Computed values

Sb monomer at a close-packed step on Ni(100); r2SCAN+rVV10 (remark: this method missed its lab check on barriers); hop barrier on the terrace at the top of the step: 0.812 eV; E$_{d}$ for hopping along the lower side of the step edge: 0.475 eV; descent saddle-point energy for the hop mechanism, relative to the upper-edge adsorption site: 1.300 eV; additional step-edge barrier for hopping down, taken as descent saddle energy minus terrace saddle energy: 0.634 eV; exchange barrier for interlayer transport down the step, measured from the upper-edge site: 0.984 eV; Schwoebel barrier for exchange at the step edge (descent saddle less terrace saddle): 0.319 eV
zinc-blende GaP (space group F$\bar{4}$3m), $\mathrm{Zn_{Ga}}$-$\mathrm{Zn_{Ga}}$ associate, charge -1, spin 1/2, about C2v symmetry, nucleus: P with 3 Ga at 2.34 to 2.36 Å and 1 Zn at 2.39 Å, 3.82 Å from the atom with the most spin, mean of 2 alike; HSE06 (remark: probably depends on the cell's size; the isotropic part lacks core polarization); isotropic ³¹P hyperfine coupling constant: 55.6 MHz; ³¹P anisotropic hyperfine coupling constant b (A∥ = a + 2b): 37.8 MHz
CoCl$_{2}$(10$\bar{1}$4) + 1 CoCl$_{2}$ unit, ligand transfer Cl* + Hhfac → hfac* + HCl, which hands hfac to the added Co atom (originally bonded to 4 Cl), 1.49 nm^2 surface supercell; r2SCAN+rVV10; TS Bader partial charge on the reacting Co atom: 1.27 e; TS Bader partial charge on the reacting Cl atom: -0.50 e; TS Bader partial charge on the reacting H atom: 0.52 e
rearranged form of fluorinated monoclinic HfO2(-111), with F, then modified (O replaced by 2 F: 4.6 per nm²), recoil ejection of HfF4 from the surface, HfF$_{4}$ with its shared ligands kicked outward normal to the surface, its Hf bonded to 2 surface F atoms and its F atoms making 2 bonds to surface Hf, Hf 1.26 Å under the uppermost atom, 1.31 nm², 0 K; RPBE on r2SCAN geometries (remark: not checked against measurements); ΔE for removal of neutral HfF$_{4}$ to infinity (all atoms frozen): 3.96 eV
wurtzite GaN, $\mathrm{Fe_{Ga}}$-$\mathrm{S_{N}}$ associate, charge +1, spin 5/2, about C3v symmetry, nucleus: Fe with 3 N at 1.93 Å and 1 S at 2.29 Å, part of the defect and with the most spin; r2SCAN on HSE06 geometries (remark: transition-metal guests' couplings missed their lab check; the orbital term is left out, and may be large); ⁵⁷Fe Fermi contact coupling: -3.74 MHz; iron-57 axial hyperfine constant (A∥ − A$_{iso}$)/2: -0.22 MHz
octafluorocyclobutane adsorbed on Si(100)-(2×1), with one NH2 and one H on each dimer, and every NH2 on the same side of the row, coverage 0.85 × 10¹⁴ cm⁻², molecular state; r2SCAN+rVV10; net QTAIM charge of the adsorbate: -0.05 e; adsorption-induced change in vacuum level, ΔE$_{vac}$: 0.00 eV
amorphous Ga-Zn-O with Ga:Zn = 1:1, O atom (bonded to 2 Ga and 1 Zn; 2.57 Å from the defect) at an O vacancy holding one H (charge +1; as H on metal; the missing O was bonded to 1 Ga and 3 Zn; nearest metals Zn at 1.9 Å, Zn at 1.9 Å, Ga at 2.0 Å, Zn at 2.4 Å and Zn at 3.7 Å); r2SCAN (remark: not checked against measurements; a learned potential made the glass; without the cell's charged background, about 0.2 eV higher per unit of positive charge; with the core hole its sign may differ); initial-state contribution to the O 1s binding energy shift from the average over O atoms in the defect-free film: -0.26 eV; O 1s BE shift (initial state only, same atom, defective minus pristine): 0.48 eV
hydroxylated monoclinic ZrO2(-111), with 4.5 bridging OH per nm², surface O atom (bonded to Zr, and to Hf of the adsorbate; 0.6 Å above the adsorbate-free surface's top heavy atom) beside the adsorbed product of the step O-H* + O-Hf(NMe2)3* → (O)2Hf(NMe2)2* + HNMe2 (earlier: Hf(NMe2)4 binds at O-H and loses NMe2 as HNMe2), coverage 0.75 per nm²; r2SCAN+rVV10 (remark: the product may have lower forms); interatomic distance between bonded O and Zr atoms: 2.02 Å; length of the O-Hf bond to the adsorbed species: 1.93 Å